Simulation summary

compound & space group & case & method & remark & result \\
\hline
Ta2N & P-31m & Ti migration by the vacancy mechanism, on Ta's site, paired with a vacancy of Ta, rich limits set by the pure elements or spontaneous vacancies, ignoring other compounds & PBEsol on r²SCAN geometries & the same calculation in r2SCAN missed its lab check; diffusion in real samples may be far faster & E$_{a}$ for diffusion, equilibrium c$_{v}$, Ta-rich 6.33 eV; E$_{a}$ for diffusion, equilibrium c$_{v}$, N-rich 4.74 eV \\
second TS in the aqueous Si-O bond-breaking reaction between HF and the Si(OH)$_{3}$-OSi(OSiH$_{3}$)$_{3}$ cluster model of SiO$_{2}$ & - & 3 further explicit waters, etchant at 1 mol/L, associative path; at this point: H transfer & B3LYP-D4/C-PCM & - & length of the Si–O bond to the leaving group 1.670 Å; imaginary frequency magnitude 424 cm-1 \\
wurtzite Al0.75Sc0.25N with Y on 16.7% of the cation sites & - & (0001) film at -2% biaxial strain, one quasi-random Al28Sc12Y8N48 cell & DFT (r2SCAN) & the same calculation in HSE06 missed its lab check & theoretical band-gap energy (counting any defect levels) 3.46 eV \\
aqueous Si-H bond oxidation with AcOOH as the oxidant in the Si(SiH$_{3}$)(SnH$_{3}$)(OH)-H cluster used to model SiGeSn & - & extra explicit H2O: 3, etchant: 1 mol/L, reaction type: multistep oxidation & r²SCAN-D4/SMD//B3LYP-D4 & this method missed its lab check; the change with temperature is unreliable & log10 of the Eyring rate constant per bond (s⁻¹) at 80 °C and 1 M etchant 2.8 \\